Computed values

Crystal & Symmetry & expt. & Method & E_form [eV atom⁻¹] \\
\hline
Mg26NiO27 & Fm-3m & - & DFT (r2SCAN) & -2.9 \\
Cu26Pb & Fm-3m & - & DFT (PBEsol) & 0.1 \\
ClS15Zn16 & I-43m & - & DFT (r2SCAN) & -0.9 \\
GaOSc3 & Pm-3m & - & r2SCAN+rVV10 & -1.7 \\
Y2SnTe & P4/mmm & - & r2SCAN+rVV10 & -1.3 \\
B3Os2 & P63/mmc & - & r2SCAN+rVV10 & -0.3 \\
AlB2-type TaB2 & P6/mmm & formation enthalpy = -209.2 kJ/mol, or -0.7227 eV/atom (hexagonal, 298 K) & r2SCAN+rVV10 & -0.7 \\